DFT results

| Compound | Symmetry | expt. | Method | E$_{form}$ [eV atom⁻¹] |
|---|---|---|---|---|
| SrTe | I-43m | - | r2SCAN+rVV10 | -1.79 |
| BaNiAlSi$_2$ | P3m1 | - | r²SCAN | -0.37 |
| BiCoMn$_2$O$_6$ | P2$_1$/m | - | r2SCAN+U+rVV10 | -1.67 |
| In$_4$C | Pmma | - | r²SCAN | 0.03 |
| Fe3CuAl6 | P4/mmm | - | r²SCAN | -0.25 |
| silica | Cmc2$_1$ | SiO2 (cristobalite): formation enthalpy = -909.5 kJ/mol (298 K) | r2SCAN+rVV10 | -3.02 |
| Pd$_4$Te$_3$ | I$\bar{4}$3d | - | r²SCAN | -0.23 |
| Zr$_2$TiO$_6$ | Pc | - | r²SCAN | -3.59 |
| TiCuSb | F$\bar{4}$3m | - | r2SCAN+rVV10 | -0.13 |
| ScSbN | P4mm | - | r2SCAN+rVV10 | -1.46 |
| LiB$_2$H$_7$ | C2 | - | r²SCAN | -0.21 |
| Mn$_3$SnN | Cmcm | - | r²SCAN | -0.31 |
| In$_4$WO$_5$ | P$\bar{1}$ | - | r²SCAN | -1.48 |
| Cu$_3$SiO$_3$ | P2$_1$ | - | r²SCAN | -1.44 |
| Rb$_2$BaI$_4$ | I$\bar{4}$2d | - | r²SCAN | -1.88 |
| Ti$_3$NbGe$_2$ | P$\bar{6}$2m | - | r²SCAN | -0.58 |